Calculated properties

compound; space group; case; theory; remark; result
NO on GaN(0001) with the top Ga atoms 75% OH- and 25% H2O-covered; -; molecularly adsorbed at 0.95 per nm²; RPBE-D3//r2SCAN+rVV10; "not checked against measurements; the slab has an unscreened polarization field; the surface is metastable, as it has a lower form"; adsorption energy E_ads (negative = exothermic) -0.18 eV
InGaZnO4; P2/m; Al on Zn's site next to Li on Zn's site, Ga and Zn ordered in rows, charge +1, spin 1/2, about C1 symmetry, nucleus: In with 6 O at 2.15 to 2.26 Å, 3.12 Å from the atom with the most spin; PBEsol on HSE06 geometries; the isotropic part lacks core polarization; "isotropic hyperfine coupling constant a_iso for ¹¹⁵In -19.2 MHz; b(¹¹⁵In) (A∥ = a + 2b) -0.35 MHz"
bixbyite In2O3; Ia-3; Mg at the In position neighboring Zn at the In position, charge -1, spin 1/2, on the In site with 6 O at a mean 2.18 Å and the In site with 6 O at a mean 2.19 Å, about C1 symmetry, nucleus: In with 6 O at 2.14 to 2.26 Å, 2.26 Å from the atom with the most spin; hybrid DFT (HSE06); "this charge is never the stable one; the isotropic part lacks core polarization"; "smallest-magnitude principal value of the ¹¹⁵In hyperfine tensor -54.9 MHz; intermediate-magnitude principal value of the ¹¹⁵In hyperfine tensor -56.7 MHz; A(¹¹⁵In) principal value (largest in magnitude) -63.3 MHz"
bare a-HfO2 modified by 2:1 F-for-O replacement (2.5/nm²); -; recoil ejection of HfF from the surface, 17.96 eV recoil along the outward surface normal applied to HfF as a unit, bridging ligands included, 3 Hf-O, 3 Hf-F and 1 F-Hf surface bonds, Hf 2.83 Å beneath the topmost atom, 1.19 nm² supercell, T = 0 K, single MD trajectory, fragment taken as the kicked atoms with any ligands carried along, less any that detached; r2SCAN molecular dynamics; "may be off, as the trajectory didn't conserve energy well; a learned potential made the glass"; "kinetic energy of the departing fragment along the surface normal at t = 151.44 fs 2.02 eV; kinetic energy of the departing fragment along the surface normal at t = 198.04 fs 0.93 eV; kinetic energy of the departing fragment along the surface normal at t = 262.64 fs 1.01 eV; kinetic energy of the departing fragment along the surface normal at t = 310.01 fs 1.39 eV; kinetic energy of the departing fragment along the surface normal at t = 361.48 fs 0.57 eV"